Computed values

H2SO4-assisted hydrolysis of the Si–N bond in the silicon nitride cluster model Si(NH2)3-N(SiH3)2 in aqueous solution, associative reaction path, 1 M etchant as a preformed complex, 3 added explicit waters by PBE0-D3(BJ)/SMD//B3LYP-D4 (remark: this method missed its lab check; probably overstates the barrier, as another protonated group would leave first; ωB97M-V's Si-N barriers are far below those from measured etch rates) → free energy of activation ΔG_act (25 °C, max. rise from reactants or any prior minimum, even off-path) 82.2 kJ/mol, log10 of the Eyring rate constant per bond (s⁻¹) at 25 °C and 1 M preassociated etchant -1.6
aqueous cleavage of the Si-N bond of Si(OSi(OH)3)(OH)2-NHSiH3 (a cluster model of nitride with silica on it) by HF2⁻, associative attack at 1 molar etchant, with 3 more water molecules included explicitly by LC-ωPBE-D3(BJ)/SMD//B3LYP-D4 (remark: this method missed its lab check; ωB97M-V's Si-N barriers are far below those from measured etch rates) → effective activation Gibbs energy at 25 °C (maximum rise above the lowest preceding minimum, reactants included) 45.6 kJ/mol, log10 of the reaction rate per bond in 1/s from the Eyring equation at 25 °C with 1 M etchant 4.8